crystal	space group	case	theory	remark	result	experiment
Cd₃HgZn₂S₆	Cm	uniaxial [100] strain of +2.4%	Stillinger-Weber (force field)	-	strain energy Es 3.402 meV per atom; σ (uniaxial, tension positive) 2.063 GPa	-
WTaSTe₃	P3m1	at 2 gigapascals	r2SCAN+rVV10	-	density of states within about 0.2 eV of the Fermi energy 0.724 states/eV per atom	-
CoPtNi₂Si₄	Pm	biaxial ε∥ = +2%, (010) plane	r2SCAN	-	density of states within about 0.4 eV of the Fermi energy 0.283 states/eV per atom	-
MnFePtNi₉	P4mm	-	r2SCAN	-	magnetization M 1.10 μB per atom	-
wurtzite ZnO	-	uniaxial strain ∥ [112̄0]: +2%, transverse dimensions constant	HSE06@PBE	-	calculated direct band gap 2.382 eV	unstrained ZnO (wurtzite, P63mc): band gap 3.2 eV
Ta₃GeS₄O	P6̄m2	-	PBE	-	calculated Eg 0.00 eV	-
Nb4AsP3	C2	-	PBE	-	shortest Nb nearest-neighbour distance 2.531 Å; maximum distance from Nb to its first-shell neighbors 2.598 Å	-
GeSiO4	Cc	+1% biaxial strain in the (100) plane	BLYP	doubtful	reciprocal of the direction-averaged inverse hole effective mass 8.227 m₀	-
CdCo3O4	P3m1	-	revPBE	-	magnetization M 1.12 μB per atom	-
B₆N₅P	R3	biaxial ε∥ = -1.2%, (0001) plane	GFN1-xTB (tight binding)	doubtful	electron effective mass m* 3.91 m₀	-
MnFeAs	P4/nmm	-	PBEsol	-	ΔHf -0.22 eV per atom	-
CrSiTe3	-	sheet, +3% biaxial strain in its plane	LDA	-	magnetization M 0.60 μB per atom	-